According to DFT (r2SCAN), an In atom (bonded to 5 O; 3.66 Å from the defect) at an O vacancy (charge 0; the missing O was bonded to 3 In and 1 Ga; nearest metals In at 1.5 Å, In at 2.1 Å, In at 2.4 Å, Ga at 2.8 Å and In at 3.7 Å) in amorphous phase of InGaZnO4 (270 K/ps quench) (remark: such values missed their lab check, which had only other elements; a learned potential made the glass) has a C_Q(¹¹⁵In) of 176 MHz and an electric-field-gradient (EFG) asymmetry η of 0.53.